Computed values

compound & space group & case & method & remark & result \\
\hline
CaCo$_2$BP & I4mm & (100) surface plane, 5.4 Å thick film & DFT (LDA) & - & electronic DOS in a window of about ±0.2 eV centered on the Fermi energy 0.598 states/eV per atom \\
W$_2$TiMoS$_8$ & Pmm2 & neutral S-site vacancy (VS) (next to 1 Mo and 2 W), 24-atom host supercell & r2SCAN+D3(BJ) & - & average outward breathing displacement of the defect's nearest neighbours -0.029 angstrom; greatest distance moved by any host atom 0.040 angstrom \\
Nb$_3$Cr$_5$N$_4$ & P4mm & Ti incorporated on the Cr sublattice (TiCr) (site 2 of 5), 1 out of 20 & DFT (PBEsol) & doubtful & electronic DOS in a window of about ±0.4 eV centered on the Fermi energy 0.446 states/eV per atom; spin polarisation near the Fermi level 4.32 %; total spin moment m$_s$ of the cell 6.847 μ_B; largest on-site spin moment 1.976 μ_B \\
ZnWO$_4$ & P2/c & Fe incorporated on the W sublattice (FeW), 1 out of 4 & r2SCAN+rVV10 & - & total spin moment m$_s$ of the cell 2.016 μ_B; largest on-site spin moment 1.962 μ_B \\
YTi3Pd12 & P4/mmm & - & DFT (r2SCAN) & - & unit-cell parameter a 3.945 angstrom; unit-cell parameter c 15.76 angstrom \\
PdTe$_5$ & P2/m & - & r2SCAN-L & - & electronic DOS in a window of about ±0.2 eV centered on the Fermi energy 0.408 states/eV per atom \\
BaLaCuS$_3$ & Pnma & Zn incorporated on the Cu sublattice (ZnCu), 1 out of 8 & AM05 & doubtful: it includes the strain energy of another functional's geometry & substitution energy 0.18 eV \\
6H-Ba$_4$Ta$_2$O$_9$ & P6$_3$/m & Cd incorporated on the Ta sublattice (CdTa), 1 out of 4 & hybrid DFT (HSE06) & doubtful: it includes the strain energy of another functional's geometry & substitution energy 13.72 eV \\
SrZnO2 & R-3m & (11-20) surface, 5.7 Å film & hybrid DFT (HSE06) & - & E$_{vac}$ − E$_{VBM}$ 5.24 eV \\
Ba$_4$SrAu$_2$O$_8$ & I4/mmm & La incorporated on the Ba sublattice (LaBa), 1 out of 12 & hybrid DFT (HSE06) & doubtful: the run may have ended in a false, metastable or unconverged electronic or spin state & calculated largest eigenvalue gap in the neighborhood of the Fermi level 2.527 eV; calculated energy gap between occupied and unoccupied states 0.000 eV \\
YHfCu10 & Pmmm & - & DFT (LDA) & - & electronic DOS in a window of about ±0.4 eV centered on the Fermi energy 0.598 states/eV per atom \\
Hf$_5$Ti$_2$C$_7$ & P$\bar{1}$ & Ta incorporated on the Hf sublattice (TaHf) (site 3 of 3), 1 out of 10 & DFT (r2SCAN) & - & substitution energy 0.28 eV \\
MoMn$_2$Al & Fm$\bar{3}$m & - & DFT (PBEsol) & - & atomic volume 12.3 Å3/atom \\
ordered Ge$_{0.5}$Si$_{6.5}$C & Cm & neutral Si-site vacancy (VSi) (site 3 of 10), 32-atom host supercell & DFT (r2SCAN) & - & average outward breathing displacement of the defect's nearest neighbours -0.439 angstrom; greatest distance moved by any host atom 0.952 angstrom \\
Ba$_2$SrRuO$_6$ & R$\bar{3}$ & S incorporated on the O sublattice (SO), 1 out of 18 & HSE03 & not the ground state & electronic DOS in a window of about ±0.4 eV centered on the Fermi energy 0.038 states/eV per atom; spin polarisation near the Fermi level 47.24 %; total spin moment m$_s$ of the cell 6 μ_B; largest on-site spin moment 1.180 μ_B \\
UNi4Al & F-43m & In substituting for Al, 1 in 4 & r2SCAN+SOC & - & substitution energy 0.66 eV \\